DFT results

When an Cl-decorated regular C-C bond near the interface of SiO2 on polar 4H-SiC faces, model 4 (4H-SiC(0001) Si-face/SiO2, interface no. 1, 1.1 Å on the semiconductor side) is calculated with HSE06 (remark: one site in one model; the defect moves or rebonds away from this site; the passivant doesn't stay bonded at the defect; not checked against measurements), the binding energy (positive if bound) relative to a free Cl atom (charge +1 before and after) is 2.15 eV and the binding energy (positive if bound) relative to a free Cl atom (Fermi level at the VBM of 4H-SiC) is 1.07 eV.